[HSE06 on r2SCAN geometries] amorphous InGaZnO4, O atom (bonded to 4 Zn; 3.21 Å from the defect) at an O vacancy (charge 0; the missing O was bonded to 1 In, 1 Ga and 1 Zn; nearest metals Ga at 1.7 Å, Zn at 1.8 Å, In at 2.4 Å, Zn at 3.2 Å and In at 3.4 Å) (remark: such values missed their lab check; a learned potential made the glass): electric quadrupole coupling constant C_Q of the O-17 nucleus = 1.68 MHz